When a sheet of NbWTe4 is calculated with r2SCAN (remark: doubtful: the cell and its end members may not have kept one structure), the mixing energy relative to isostructural WTe2 and NbTe2 sheets is 7.655 meV per atom.